Calculated properties

When oxygen vacancy, low-density amorphous InGaZnO4, 5.24 g/cc is calculated with r²SCAN (remark: a learned potential made the glass; not checked against measurements), the standard deviation over samples of the long-range migration barrier from the deepest site, charge +2 is 0.22 eV.
We ran DD-PBE0 on oxygen vacancy in amorphous indium–gallium oxide (In:Ga atomic ratio 1:2) (remark: a learned potential made the glass; not checked against measurements) and found that its standard deviation over samples of the long-range migration barrier from the deepest site, charge +2 is 0.36 eV.
When O vacancy in amorphous In–Ga–Zn–O with a cation ratio In:Ga:Zn of 1:3:6 is calculated with HISS (remark: a learned potential made the glass; not checked against measurements), the standard deviation over samples of the long-range migration barrier from the deepest site, charge +2 is 0.43 eV.
We ran DD-PBE0 on H_i in a-In-Zn-O (In:Zn = 1:5) (remark: a learned potential made the glass; the activation energy is too high, to judge by measurements) and found that its standard deviation over samples of the long-range migration barrier from the deepest site, charge +1 is 0.12 eV.
We ran r²SCAN on O vacancy in amorphous In–Ga–Zn–O with a cation ratio In:Ga:Zn of 1:4:1 (remark: a learned potential made the glass; not checked against measurements) and found that its standard deviation over samples of the long-range migration barrier from the deepest site, charge +2 is 0.33 eV.
When oxygen vacancy in amorphous gallium–zinc oxide (Ga:Zn atomic ratio 2:1) is calculated with DD-PBE0 (remark: a learned potential made the glass; not checked against measurements), the standard deviation over samples of the long-range migration barrier from the deepest site, charge +2 is 0.28 eV.
We ran DD-PBE0 on an O vacancy in amorphous In-Ga oxide (In:Ga = 1:5) (remark: a learned potential made the glass; not checked against measurements) and found that its standard deviation over samples of the long-range migration barrier from the deepest site, charge +2 is 0.24 eV.
We ran DD-PBE0 on an O vacancy in amorphous In-Ga-Zn oxide (In:Ga:Zn = 2:1:2) (remark: a learned potential made the glass; not checked against measurements) and found that its standard deviation over samples of the long-range migration barrier from the deepest site, charge +2 is 0.12 eV.